Calculated properties

LiCu$_{8}$ (#2) was studied in r2SCAN, where its ratio of the second-largest to the largest principal plasma energy equals 0.98, its flat-surface absorptance averaged over the solar spectrum equals 19 %, its plasmonic quality factor −ε$_{1}$/ε$_{2}$ at 1064 nm equals 4.90, its reflectivity at 1064 nm equals 95 % and its absolute reflectance anisotropy between polarizations at 1064 nm equals 1 points.
Within r2SCAN+rVV10, Nb2S9 (P-1) is found to have a κ$_{ph}$,a (300 K, r2SCAN BTE) of 2.56 W/(m·K), a b-axis lattice thermal conductivity at room temperature from the Boltzmann transport equation with r2SCAN of 2.23 W/(m·K), a lattice thermal conductivity along the c axis at room temperature (BTE, r2SCAN) of 2.23 W/(m·K), a Λ$_{50}$ at room temperature (phonon BTE, r2SCAN) of 30.7 nm, a mean κ$_{lat}$ at room temperature with no phonon–isotope scattering (r2SCAN phonon BTE) of 2.62 W/(m·K) and a four-phonon contribution to the total scattering rate of heat-carrying phonons at room temperature (BTE, r2SCAN) of 11.5 %.
MgS (F-43m) was studied in r2SCAN, where its ε$_{inf}$ equals 3.76. Experiment gives MgS (rock salt, Fm-3m) an electronic permittivity of 5.1.
MgTi$_{3}$Co$_{4}$ (#166) was studied in r2SCAN, where its maximum local magnetic moment equals 1.20 μB, its net magnetization equals 0.22 T, its Fermi-level spin polarization magnitude equals 88 % and its energy by which FM order is favored over the best competing order equals 39 meV per magnetic atom.
Within r2SCAN, NaScHfO4 (Pmc21) is found to have a LTC in the direction of easiest heat flow at room temperature from the phonon Boltzmann equation at the r2SCAN level of 9.92 W/(m·K).
barium hexafluorotitanate (#225) was studied in r2SCAN+U+rVV10, where its G equals 15 GPa and its Young's modulus E equals 40 GPa.
Sb2Se3 (P21/c) was studied in AMSET (on r2SCAN's bands), where its photodiode electron mobility μ$_{n}$ equals 52.4 cm²/Vs and its photodiode hole mobility μ$_{h}$ equals 36.9 cm²/Vs.
Within r2SCAN, PbTi$_{2}$O$_{6}$ (#60) is found to have a computed Kane energy at the minimum direct band gap of 0.03 eV.